First-principles data

reaction cyclo[CH(SiCl)CHCHCHCH]* → cyclo[CH(Si)CHCHCHCH]* + Cl* on Si-terminated TiSi(210) (axes b < c < a); harmonic transition-state theory on optB88-vdW//rev-vdW-DF2 (remark: the same calculation in rev-vdW-DF2 missed its lab check on barriers); log10(k_1/s⁻¹), forward step, T = 200 °C 10.2; log10(k_1/s⁻¹), forward step, T = 300 °C 10.7; log10(k_1/s⁻¹), forward step, T = 400 °C 11.0; log10 of the backward rate constant in site⁻¹ s⁻¹ at 300 °C and unit coverages 12.1
the reaction N(CH3)3* → CH3N(CH2)CH3* + H* on Al/Ni-terminated NiAl(110); harmonic transition-state theory on optB88-vdW//rev-vdW-DF2 (remark: the same calculation in rev-vdW-DF2 missed its lab check on barriers); log10(k_1/s⁻¹), forward step, T = 200 °C -1.0; log10(k_1/s⁻¹), forward step, T = 300 °C 1.4; log10(k_1/s⁻¹), forward step, T = 400 °C 3.1; log10 of the backward rate constant in site⁻¹ s⁻¹ at 300 °C and unit coverages 5.6; log10 γ at 300 °C, γ = reaction probability per gas-surface collision -6.5
surface decomposition of TaCl4* to TaCl3* + Cl* on the Al termination of Al3Ta(110); harmonic transition-state theory on r2SCAN+rVV10//rev-vdW-DF2 (remark: the same calculation in rev-vdW-DF2 missed its lab check on barriers; the program warned about an electronic state); log10(k_1/s⁻¹), forward step, T = 200 °C 6.2; log10(k_1/s⁻¹), forward step, T = 300 °C 7.4; log10(k_1/s⁻¹), forward step, T = 400 °C 8.2
the reaction CH3CHCH* → CH3CCH* + H* on Al/Ir-terminated IrAl(110); harmonic transition-state theory on optB88-vdW//rev-vdW-DF2 (remark: the same calculation in rev-vdW-DF2 missed its lab check on barriers); log10(k_1/s⁻¹), forward step, T = 200 °C 8.7; log10(k_1/s⁻¹), forward step, T = 300 °C 9.5; log10(k_1/s⁻¹), forward step, T = 400 °C 10.0; log10 of the backward rate constant in site⁻¹ s⁻¹ at 300 °C and unit coverages 2.9